Calculated properties

Formula; Space group; System; Theory; Remark; Result
Ga4SnSb2Te; I-42m, no. 121; Al(i); r2SCAN+rVV10; with one Ga atom pushed out of its site, may include the filling of a band; insertion voltage V_ins (one Al atom added) -0.63 V
monoclinic Pt3Si; -; Al(i); r2SCAN meta-GGA; -; "insertion voltage V_ins (one Al atom added) -0.20 V; relaxation volume of one Al interstitial 26.1 Å3; change in total magnetization of the cell upon insertion of one Al atom 0.00 Bohr magnetons"
Ni7B3; P6_3mc, no. 186; Al(i); r2SCAN meta-GGA; with one B atom pushed out of its site; "insertion voltage V_ins (one Al atom added) -0.46 V; relaxation volume of one Al interstitial 16.4 Å3"
Re2RhPt8; C2/m, no. 12; Al(i); r2SCAN meta-GGA; -; "insertion voltage V_ins (one Al atom added) -0.51 V; relaxation volume of one Al interstitial 24.0 Å3; change in total magnetization of the cell upon insertion of one Al atom 0.00 Bohr magnetons"
Pt5Ge; C2/m, no. 12; Al(i); r2SCAN meta-GGA; with one Ge atom pushed out of its site; "insertion voltage V_ins (one Al atom added) 0.11 V; relaxation volume of one Al interstitial 21.2 Å3"
Ba2NiUO6; Fm-3m, no. 225; Al(i); r2SCAN+U; -; "insertion voltage V_ins (one Al atom added) 0.45 V; relaxation volume of one Al interstitial 23.2 Å3; change in total magnetization of the cell upon insertion of one Al atom 1 Bohr magnetons"
Ti4GeN2; Cmcm, no. 63; Al(i); r2SCAN meta-GGA; with one N atom pushed out of its site; "insertion voltage V_ins (one Al atom added) -1.75 V; relaxation volume of one Al interstitial 23.9 Å3"
Ni2Pt3; P-1, no. 2; Al(i); r2SCAN meta-GGA; with one Ni atom pushed out of its site; "insertion voltage V_ins (one Al atom added) -0.13 V; relaxation volume of one Al interstitial 17.3 Å3"
Sc3GeN2; P6_3/mmc, no. 194; Al(i); r2SCAN meta-GGA; -; "insertion voltage V_ins (one Al atom added) -0.52 V; relaxation volume of one Al interstitial 15.1 Å3; change in total magnetization of the cell upon insertion of one Al atom 0.00 Bohr magnetons"
Ni5B2; C2/c, no. 15; Al(i); r2SCAN meta-GGA; -; "insertion voltage V_ins (one Al atom added) -0.43 V; relaxation volume of one Al interstitial 14.8 Å3; change in total magnetization of the cell upon insertion of one Al atom 0.00 Bohr magnetons"
BaMg6Ge2; P4/mmm, no. 123; Al(i); r2SCAN meta-GGA; -; "insertion voltage V_ins (one Al atom added) -0.67 V; relaxation volume of one Al interstitial 28.1 Å3; change in total magnetization of the cell upon insertion of one Al atom 0.00 Bohr magnetons"
Ti5Ge4; Pnma, no. 62; Al(i); r2SCAN meta-GGA; -; "insertion voltage V_ins (one Al atom added) -1.03 V; relaxation volume of one Al interstitial 23.9 Å3; change in total magnetization of the cell upon insertion of one Al atom 0.00 Bohr magnetons"